Calculated properties

Al3Zr (space group I4/mmm), free-standing 3.66 nm thick (001) film, D023 structure, 25 atomic layers, both faces Al-terminated and cut 2.14 Å above the next Al/Zr layer, 300 K, current along [010], by projection on atomic spheres by DFT (r2SCAN) => ballistic conductance projected onto layer 7 from the top (Al), normalised to the total 1.8 %, ballistic conductance projected onto layer 8 from the top (Al), normalised to the total 1.0 %, ballistic conductance projected onto layer 9 from the top (Zr), normalised to the total 8.0 %, ballistic conductance projected onto layer 10 from the top (Al), normalised to the total 1.8 %, ballistic conductance projected onto layer 11 from the top (Zr), normalised to the total 8.0 %, ballistic conductance projected onto layer 12 from the top (Al), normalised to the total 1.0 %
Os2Al3 (space group I4/mmm), free-standing (101) nanofilm (thickness 3.09 nm), 51 atomic planes thick, aluminum outermost on each side, initially 0.59 Å from the aluminum plane beneath, conduction along [010] at 300 K, decomposed by atomic-sphere weights by DFT (r2SCAN) (remark: magnetic here, unlike the bulk, perhaps spuriously; functionals differ widely on its moments) => ballistic conductance projected onto layer 43 from the top (Os), normalised to the total 4.0 %, ballistic conductance projected onto layer 44 from the top (Os), normalised to the total 4.3 %, ballistic conductance projected onto layer 45 from the top (Al), normalised to the total 0.4 %, ballistic conductance projected onto layer 46 from the top (Al), normalised to the total 0.2 %, ballistic conductance projected onto layer 47 from the top (Al), normalised to the total 0.4 %, ballistic conductance projected onto layer 48 from the top (Os), normalised to the total 3.1 %
Ta2Si (space group I4/mcm), free-standing (101) nanofilm (thickness 1.17 nm), conduction along [1-1-1] at 300 K, partitioned by atomic-sphere projection weights, slab of 18 atomic layers cleaved to leave Ta 0.34 Å above the underlying Si plane on each face by DFT (r2SCAN) => ballistic conductance projected onto layer 13 from the top (Ta), normalised to the total 7.3 %, ballistic conductance projected onto layer 14 from the top (Si), normalised to the total 0.4 %, ballistic conductance projected onto layer 15 from the top (Ta), normalised to the total 5.7 %, ballistic conductance projected onto layer 16 from the top (Ta), normalised to the total 9.1 %, ballistic conductance projected onto layer 17 from the top (Si), normalised to the total 1.3 %, ballistic conductance projected onto layer 18 from the top (Ta), normalised to the total 12.3 %
Re (space group P63/mmc), free-standing 0.89 nm thick (0001) film, 4 atomic layers, 300 K, current along [11-20], by projection on atomic spheres by DFT (r2SCAN) => layer-resolved ballistic conductance fraction (layer 1 from the top) 31.3 %, layer-resolved ballistic conductance fraction (layer 2 from the top) 18.7 %
Au (space group Fm-3m), free-standing 5 nm thick (111) film, 21 atomic layers, 300 K, current along [10-1], by projection on atomic spheres by DFT (r2SCAN) => layer-resolved ballistic conductance fraction (layer 1 from the top) 5.1 %, layer-resolved ballistic conductance fraction (layer 2 from the top) 4.7 %, layer-resolved ballistic conductance fraction (layer 3 from the top) 4.7 %, layer-resolved ballistic conductance fraction (layer 4 from the top) 4.7 %, layer-resolved ballistic conductance fraction (layer 5 from the top) 4.7 %, layer-resolved ballistic conductance fraction (layer 6 from the top) 4.7 %
Cu2Al3 (space group P-3m1), free-standing 1.22 nm diameter [0001] nanowire, 40 atoms per repeat, as Al24Cu16, 300 K, current along the wire, by projection on atomic spheres by DFT (r2SCAN) => ballistic conductance fraction at undercoordinated sites 63.0 %
Ni (space group Fm-3m), free-standing (111) nanofilm (thickness 1.4 nm), decomposed using atomic-sphere projections, conduction along [10-1] at 300 K, film of 7 atomic planes by DFT (PBEsol) => layer-resolved ballistic conductance fraction (layer 1 from the top) 15.2 %, layer-resolved ballistic conductance fraction (layer 2 from the top) 14.0 %, layer-resolved ballistic conductance fraction (layer 3 from the top) 13.7 %, layer-resolved ballistic conductance fraction (layer 4 from the top) 14.2 %
NbSi2 (space group P6222), free-standing (0001) nanofilm (thickness 2.2 nm), decomposed using atomic-sphere projections, conduction along [11-20] at 300 K, film of 10 atomic planes by DFT (r2SCAN) => fraction of the ballistic conductance carried by layer 1 from the top (Nb/Si) 20.2 %, fraction of the ballistic conductance carried by layer 2 from the top (Nb/Si) 12.9 %, fraction of the ballistic conductance carried by layer 3 from the top (Nb/Si) 6.8 %, fraction of the ballistic conductance carried by layer 4 from the top (Nb/Si) 7.1 %, fraction of the ballistic conductance carried by layer 5 from the top (Nb/Si) 7.3 %, fraction of the ballistic conductance carried by layer 6 from the top (Nb/Si) 5.8 %
Ta2N (space group P-3m1), free-standing (10-10) nanofilm (thickness 1.78 nm), 20 atomic planes thick, tantalum outermost on each side, initially 0.89 Å from the tantalum plane beneath, conduction along [1-210] at 300 K, decomposed by atomic-sphere weights by DFT (r2SCAN) (remark: magnetic here, unlike the bulk, perhaps spuriously; functionals differ widely on its moments) => ballistic conductance projected onto layer 1 from the top (Ta), normalised to the total 10.6 %, ballistic conductance projected onto layer 2 from the top (Ta), normalised to the total 7.2 %, ballistic conductance projected onto layer 3 from the top (N), normalised to the total 0.8 %, ballistic conductance projected onto layer 4 from the top (Ta), normalised to the total 5.4 %, ballistic conductance projected onto layer 5 from the top (Ta), normalised to the total 5.3 %, ballistic conductance projected onto layer 6 from the top (N), normalised to the total 0.8 %
TaC (space group Fm-3m), free-standing 1.04 nm diameter [110] nanowire, 24 atoms per repeat, as Ta12C12, 300 K, current along the wire, by projection on atomic spheres by DFT (r2SCAN) (remark: another spin state competes) => ballistic conductance fraction at undercoordinated sites 78.0 %
TaN (space group Fm-3m), freestanding [100]-oriented nanowire, 0.74 nm in diameter,, 18-atom Ta9N9 repeat unit, axial transport at 300 K, atomic-sphere projection by DFT (r2SCAN) => ballistic conductance fraction at undercoordinated sites 88.0 %